First-principles data

Crystal  System  Theory  Remark  Result
amorphous HfO<sub>2</sub> with 6.7×10¹⁴ OH/cm²  reaction O-H* + Hf(MeCp)2Me(OMe) → O-Hf(MeCp)2Me* + MeOH (Hf(MeCp)2Me(OMe) = methoxo(methyl)bis(methylcyclopentadienyl)hafnium), 1.19 nm² cell  rev-vdW-DF2//r2SCAN+rVV10  not checked against measurements; one patch of a glass that a learned potential made  reaction energy to the adsorbed products, relative to the separated reactants -0.58 eV; net reaction energy with reactants and products at infinite separation 0.01 eV; net reaction energy with reactants and products at infinite separation and the surface annealed -0.58 eV; desorption energy E<sub>des</sub> of the gas-phase product 0.59 eV
amorphous SiO<sub>2</sub> with 4.1×10¹⁴ OH/cm²  reaction O-H* + Hf(NMe2)4 → O-Hf(NMe2)3* + HNMe2 (Hf(NMe2)4 = tetrakis(dimethylamido)hafnium) at a full inhibitor layer of tris(dimethylamino)(methyl)silane (bound by SiMe(NMe2)3 + H* → SiC5H15N2* + C2H7N; 1.4 per nm²), less one molecule per cell,, 1.45 nm² cell, gas at 10 Pa  transition-state theory on HSE06-D3(BJ)//r2SCAN+rVV10  not checked against measurements; an upper limit; one patch of a glass that a learned potential made; other bonds change too; the slab has a lower form; with estimated vibrations  Arrhenius desorption energy E<sub>des</sub> of the gaseous product, T = 250 °C 0.55 eV; 250 °C desorption rate constant of the gaseous product, as log10(k/s⁻¹) 11.5
a-InGaZnO<sub>4</sub> (cooling rate 270 K/ps)  O atom (bonded to 1 In, 2 Ga and 1 Zn; 3.44 Å from the defect) at an O vacancy (charge +2; the missing O was bonded to 2 In and 2 Zn; nearest metals Zn at 1.6 Å, Zn at 1.9 Å, In at 2.5 Å, In at 2.6 Å and Ga at 3.0 Å)  LAK on r2SCAN geometries  such values missed their lab check; a learned potential made the glass; includes a lasting rearrangement of the glass  C_Q (e²qQ/h) of ¹⁷O 2.57 MHz
otherwise H-covered Si(001)-2×1  reaction SiH2Cl* + H* → SiH2* + HCl(g) (elimination from an adsorbed fragment; the group's Cl leaves with the other site's H, and its Si atom bonds to that site) at neighbouring atoms of two dimers in one row (Si-SiH2Cl and Si-H), 2.36 nm² cell  transition-state theory on RPBE//r2SCAN+rVV10  not checked against measurements  log10(k/s⁻¹) from the start of the reaction path at 400 °C -6.2; log10(k/s⁻¹) from the start of the reaction path at 600 °C -1.7; log10(k/s⁻¹) from the start of the reaction path at 800 °C 1.1; log10(k/s⁻¹) from the start of the reaction path at 1000 °C 3.1
a-Si<sub>3</sub>N<sub>4</sub> surface model with 4.3 NH<sub>2</sub> sites and 4.3 NH sites per nm²  etch step (*N)SiF3 + HCl(g) → *NH + SiClF3(g) (HCl breaking the last Si-N back bond; once the site has reacted with 2 HF), at the Si that starts bonded to F at 1.58, F at 1.58, F at 1.58 and N at 1.67 Å, whose 1.67 Å bond breaks, 1.16 nm² cell  r2SCAN+rVV10  its edge-sharing tetrahedra may be unusually reactive; one patch of a glass that a learned potential made; one site of one small amorphous model; the surface is metastable, as it has a lower form  ZPVE term in ΔE<sub>r</sub> (sep. reactants → sep. products) 0.11 eV
HfO<sub>2</sub> + 6.25 at.% Ce (cation basis), orthorhombic Pbca, antipolar  clamped to the polar phase's (111) plane at +1% biaxial strain, in its own lowest orientation, one quasi-random Hf30Ce2O64 cell  r2SCAN+rVV10  -  mean net Bader charge of Ce 2.42 e; mean net Bader charge of Hf 2.73 e; mean net Bader charge of O -1.36 e
the asymmetric 35.4° grain boundary (1 -4 1)/(-11 -4 5) (Σ27) in bcc Mo  -  RPBE  not checked against measurements  γ<sub>GB</sub> 1.95 J/m²